[PET-MAD-S 1.6 (machine-learned potential)] rhombohedral In(10-11) surface (No. 166), 8.6 Å film: surface energy γ = 0.32 J/m² [observed: In (I4/mmm): mean surface energy = 0.63 J/m² (generally measured just below melting point)]
[PBE] rhombohedral GeSiCSn(11-20) surface (No. 160), 5.7 Å film: surface energy γ = 1.07 J/m²
[PBE] HfTi2Si3C6 (Cm), (010) surface, 9.7 Å film: surface energy γ = 1.76 J/m²
[PET-OMat-S (machine-learned potential)] RhB (P63/mmc), (10-10) surface, 5.8 Å film: surface energy γ = 2.19 J/m²
[PBE] rutile-type IrO2(100) surface, 11.4 Å film: surface energy γ = 1.91 J/m²
[PBE] orthorhombic MnP(001) surface (No. 62), 8.7 Å film (remark: doubtful: it includes the strain energy of another functional's geometry): surface energy γ = 2.24 J/m²
[WC] zincblende CdS(110) surface (No. 216), 18.6 Å film (remark: doubtful: it includes the strain energy of another functional's geometry): surface energy γ = 0.50 J/m²
[PET-OMAD-S (machine-learned potential)] trigonal Sn2AuPd(10-10) surface (No. 164), 11.0 Å film: surface energy γ = 0.79 J/m²
[PBE] monoclinic WP2(110) surface (No. 12), 5.8 Å film (remark: doubtful: it includes the strain energy of another functional's geometry): surface energy γ = 1.32 J/m²
[PBE] bcc Hg(001) surface, 3.8 Å film: surface energy γ = 0.07 J/m²
[SevenNet-l3i5 (machine-learned potential)] t-ZrO2(100) surface, 3.6 Å film: surface energy γ = 0.78 J/m² [observed: ZrO2 (tetragonal, P42/nmc): mean surface energy = 0.9 J/m² (nanostructure, surface enthalpy, nanocrystalline samples, area from XRD crystallite size, oxide melt solution calorimetry)]
[PBE] WC-type NbN (P-6m2), (11-20) surface, 8.9 Å film: surface energy γ = 2.86 J/m²